Simulation summary

Q: What does DFT-PBEsol give for 2H-Si₀.₅Ge₀.₅ (11-20) (5.8 Å thick hydrogen-passivated film)?
A: The centre-to-centre vertical distance between the film's highest and lowest atoms other than hydrogen is 3.862 Å and the d_min (non-H atoms only) is 2.389 Å.

Q: What does DFT-PBEsol give for silicon-I (111) (6.3 Å thick hydrogen-passivated film)?
A: The centre-to-centre vertical distance between the film's highest and lowest atoms other than hydrogen is 3.864 Å and the d_min (non-H atoms only) is 2.344 Å.

Q: What does DFT-PBE give for 3C-silicon carbide (110) (12.3 Å thick hydrogen-passivated film)?
A: The centre-to-centre vertical distance between the film's highest and lowest atoms other than hydrogen is 10.81 Å and the d_min (non-H atoms only) is 1.875 Å.

Task: estimate the DFT-PBEsol result for the (001) surface of SnGe2 (space group C2/m) (16.2 Å film, hydrogen-capped).
Answer: centre-to-centre vertical distance between the film's highest and lowest atoms other than hydrogen 15.76 Å and d_min (non-H atoms only) 2.453 Å

Q: What does DFT-PBE give for the (111) surface of C (space group Fd-3m) (6.2 Å film, hydrogen-capped)?
A: The centre-to-centre vertical distance between the film's highest and lowest atoms other than hydrogen is 4.596 Å and the d_min (non-H atoms only) is 1.537 Å.

Q: What does DFT-PBE give for the (100) surface of SnGeSi4 (space group Imm2) (4.0 Å film, hydrogen-capped)?
A: The centre-to-centre vertical distance between the film's highest and lowest atoms other than hydrogen is 2.204 Å and the d_min (non-H atoms only) is 2.352 Å.

Task: estimate the DFT-PBEsol result for diamond-cubic germanium (001) (space group Fd-3m) (8.5 Å thick hydrogen-passivated film).
Answer: centre-to-centre vertical distance between the film's highest and lowest atoms other than hydrogen 7.003 Å and d_min (non-H atoms only) 2.441 Å

Q: What does DFT-PBE give for hexagonal ordered Si₀.₅Sn₀.₅ (0001) (space group P-6m2) (14.1 Å thick hydrogen-passivated film)?
A: The centre-to-centre vertical distance between the film's highest and lowest atoms other than hydrogen is 11.16 Å and the d_min (non-H atoms only) is 2.383 Å.

Task: estimate the DFT-PBE result for orthorhombic ordered Sn₀.₅Ge₀.₅ (100) (space group Pmm2) (15.3 Å thick hydrogen-passivated film).
Answer: centre-to-centre vertical distance between the film's highest and lowest atoms other than hydrogen 13.27 Å and d_min (non-H atoms only) 2.492 Å

Task: estimate the DFT-r2SCAN result for a (111) slab of gray tin (tin) (11.3 Å thick hydrogen-passivated film).
Answer: centre-to-centre vertical distance between the film's highest and lowest atoms other than hydrogen 8.394 Å and d_min (non-H atoms only) 2.826 Å

Q: What does DFT-PBEsol give for monoclinic ordered Ge₀.₂₅Si₀.₇₅ (100) (space group C2/m) (19.0 Å thick hydrogen-passivated film)?
A: The centre-to-centre vertical distance between the film's highest and lowest atoms other than hydrogen is 16.58 Å and the d_min (non-H atoms only) is 2.344 Å.

Q: What does DFT-PBE give for trigonal SnSi₂Ge₃ (11-20) (space group P3m1) (6.2 Å thick hydrogen-passivated film)?
A: The centre-to-centre vertical distance between the film's highest and lowest atoms other than hydrogen is 4.371 Å and the d_min (non-H atoms only) is 2.414 Å.

Task: estimate the DFT-PBEsol result for trigonal GeSi₅ (11-20) (space group P3m1) (7.7 Å thick hydrogen-passivated film).
Answer: centre-to-centre vertical distance between the film's highest and lowest atoms other than hydrogen 5.841 Å and d_min (non-H atoms only) 2.339 Å

Task: estimate the DFT-PBEsol result for orthorhombic ordered Sn₀.₂₅Si₀.₂₅Ge₀.₅ (010) (space group Fmm2) (9.9 Å thick hydrogen-passivated film).
Answer: centre-to-centre vertical distance between the film's highest and lowest atoms other than hydrogen 8.491 Å and d_min (non-H atoms only) 2.414 Å

Q: What does DFT-PBEsol give for monoclinic ordered Ge₀.₄Si₀.₆ (100) (space group C2/m) (9.8 Å thick hydrogen-passivated film)?
A: The centre-to-centre vertical distance between the film's highest and lowest atoms other than hydrogen is 7.756 Å and the d_min (non-H atoms only) is 2.346 Å.

Q: What does DFT-PBEsol give for monoclinic SnGeSi (100) (space group C2/m) (18.7 Å thick hydrogen-passivated film)?
A: The centre-to-centre vertical distance between the film's highest and lowest atoms other than hydrogen is 16.37 Å and the d_min (non-H atoms only) is 2.391 Å.